Calculated properties

Pt6SbSc [#123], (113) surface by r2SCAN+rVV10 => surface formation energy 1.83 J/m2
O8SnTi3 [#65] by r2SCAN+rVV10 => average volume per atom 10.8 A^3/atom
Al5Co2Ta [#139] by r²SCAN => average volume per atom 13.4 A^3/atom
Mo8BrF47 [I4mm] by HSE06+D3 => total magnetic moment per atom 0.00 Bohr magnetons per atom
CdMgTe2 [#115] by HSE => total magnetic moment per atom 0.00 Bohr magnetons per atom
MgAl2S4 [Pnma] by r²SCAN => total magnetic moment per atom 0.00 Bohr magnetons per atom
BaCo2Ge2 [#139] by r²SCAN => K0 58 GPa
CoAs2O6 [P-31m] by HSE06 (on a learned potential's structures, which DFT didn't relax again where its forces were small, with any size correction from that potential's own relaxations, and in HSE06's lattice) => copper interstitial migration energy along the most favorable pathway (HSE06) 0.183 eV